1. alpha-MoTe<sub>2</sub>: r2SCAN+rVV10 lowest zone-center optical phonon frequency (negative if imaginary) 23.60 cm^-1
2. Ga2SeTe2, sheet, on the lattice of Sc2SeTe2: PBE lowest zone-center optical phonon frequency (negative if imaginary) -119.5 cm^-1
3. cubic K<sub>3</sub>Bi in Fm-3m, No. 225: SevenNet-l3i5+D3(BJ) (machine-learned potential) lowest zone-center optical phonon frequency (negative if imaginary) 64.68 cm^-1
4. CdCo2O3 in P3m1: PET-OMat-S (machine-learned potential) (remark: not the ground state) lowest zone-center optical phonon frequency (negative if imaginary) 45.40 cm^-1
5. HfZrO<sub>4</sub> in Pc, No. 7: PBEsol lowest zone-center optical phonon frequency (negative if imaginary) 125.8 cm^-1
6. MoAg in Cmmm, No. 65: PBEsol lowest zone-center optical phonon frequency (negative if imaginary) 84.22 cm^-1
7. In<sub>2</sub>AlP<sub>2</sub>As in P3m1, No. 156: r2SCAN lowest zone-center optical phonon frequency (negative if imaginary) 47.72 cm^-1
8. HfNbO4 in R-3m: MACE-MPA-0 (machine-learned potential) lowest zone-center optical phonon frequency (negative if imaginary) 93.97 cm^-1
9. PbSi<sub>2</sub>N<sub>4</sub> in I-42d, No. 122: GFN1-xTB (tight binding) lowest zone-center optical phonon frequency (negative if imaginary) 86.55 cm^-1
10. AgPO<sub>3</sub> in R-3c, No. 167: SevenNet-l3i5 (machine-learned potential) lowest zone-center optical phonon frequency (negative if imaginary) -445.2 cm^-1
11. CaPd<sub>2</sub>As<sub>2</sub> in I4/mmm, No. 139, (001) biaxial strain, ε = +3%: PBEsol lowest zone-center optical phonon frequency (negative if imaginary) -30.12 cm^-1
12. BaCaRu<sub>2</sub>O<sub>6</sub> in I-42m, No. 121: MACE-MPA-0 (machine-learned potential) lowest zone-center optical phonon frequency (negative if imaginary) -102.5 cm^-1
13. anatase-type ZrO<sub>2</sub>, (001) biaxial strain, ε = -1%: r2SCAN lowest zone-center optical phonon frequency (negative if imaginary) 125.7 cm^-1, one-third of the trace of the high-frequency dielectric tensor 4.116, direction-averaged n(0) 2.029, birefringence Δn (n<sub>e</sub> − n<sub>o</sub>) -0.042 [experiment: unstrained ZrO2 (baddeleyite, P21/c): size of the birefringence 0.07 (single crystal, at 589 nm); unstrained ZrO2 (phase not stated): refractive index 2.19 (average index); unstrained ZrO2 (tetragonal, P42/nmc): electronic permittivity 4.9 (orientation average)]
14. ScCu<sub>2</sub>InO<sub>4</sub> in P-3m1, No. 164: PBE lowest zone-center optical phonon frequency (negative if imaginary) 40.06 cm^-1
15. InGaS<sub>2</sub> in P-6m2, No. 187: LDA lowest zone-center optical phonon frequency (negative if imaginary) 20.73 cm^-1
16. SnSb in P4/mmm, +1.5% uniaxial strain along [110], other dimensions held: WC lowest zone-center optical phonon frequency (negative if imaginary) 21.06 cm^-1
17. CoRuAl in F-43m, No. 216: PBEsol lowest zone-center optical phonon frequency (negative if imaginary) 170.8 cm^-1
18. SiGe in R-3m, No. 166, uniaxial strain ∥ [11-20]: +3%: PBEsol lowest zone-center optical phonon frequency (negative if imaginary) 78.00 cm^-1
19. tetragonal LiBO<sub>2</sub>: PBEsol lowest zone-center optical phonon frequency (negative if imaginary) 305.0 cm^-1, one-third of the trace of the high-frequency dielectric tensor 2.968, direction-averaged n(0) 1.723, birefringence Δn (n<sub>e</sub> − n<sub>o</sub>) 0.021
20. NbTe<sub>2</sub>, two-dimensional (2D) nanosheet: PET-OMAD-S (machine-learned potential) lowest zone-center optical phonon frequency (negative if imaginary) 95.26 cm^-1
21. L10 TiGa in P4/mmm, No. 123, +2.4% equibiaxial strain in (001), other strain components zero: PET-MAD-S 1.6 (machine-learned potential) lowest zone-center optical phonon frequency (negative if imaginary) 186.9 cm^-1
22. Al5SbAs4 in R3m: MACE-MPA-0 (machine-learned potential) lowest zone-center optical phonon frequency (negative if imaginary) 44.81 cm^-1
23. MnSe in P6<sub>3</sub>/mmc, No. 194, (10-10) biaxial strain, ε = +0.5%: MACE-MPA-0 (machine-learned potential) lowest zone-center optical phonon frequency (negative if imaginary) 105.2 cm^-1
24. AlAgCu<sub>2</sub> in P-3m1, No. 164: EAM (force field) lowest zone-center optical phonon frequency (negative if imaginary) 58.95 cm^-1
25. zinc-blende AlAs, (001) biaxial strain, ε = -3%: PBE lowest zone-center optical phonon frequency (negative if imaginary) 355.8 cm^-1, one-third of the trace of the high-frequency dielectric tensor 9.416 [experiment: unstrained AlAs (zincblende, F-43m): electronic permittivity 8.16]
26. NbS<sub>2</sub>, two-dimensional (2D) nanosheet, biaxially strained in plane by +1%: PET-OMat-S (machine-learned potential) lowest zone-center optical phonon frequency (negative if imaginary) 200.6 cm^-1
27. KMgScN2 in P-4m2, +2.4% uniaxial strain along [001]: r2SCAN lowest zone-center optical phonon frequency (negative if imaginary) 50.10 cm^-1
28. HgZnSTe in P3m1, No. 156, external pressure of 3 GPa: PBEsol lowest zone-center optical phonon frequency (negative if imaginary) -26.67 cm^-1
29. Ba<sub>2</sub>ZrTiO<sub>6</sub> in P4mm, No. 99, P4mm before relaxation: PBEsol lowest zone-center optical phonon frequency (negative if imaginary) 90.02 cm^-1, one-third of the trace of the high-frequency dielectric tensor 5.364, direction-averaged n(0) 2.316, birefringence Δn (n<sub>e</sub> − n<sub>o</sub>) -0.089
30. Ga2PAs in P3m1: PBE+D3 lowest zone-center optical phonon frequency (negative if imaginary) 61.89 cm^-1
31. Zn2TiGeO6 in R3: PBE lowest zone-center optical phonon frequency (negative if imaginary) 120.4 cm^-1, one-third of the trace of the high-frequency dielectric tensor 5.295
32. MgGeN<sub>2</sub> in R-3m, No. 166, (0001) biaxial strain, ε = -2%: MACE-MPA-0+D3(BJ) (machine-learned potential) lowest zone-center optical phonon frequency (negative if imaginary) 208.5 cm^-1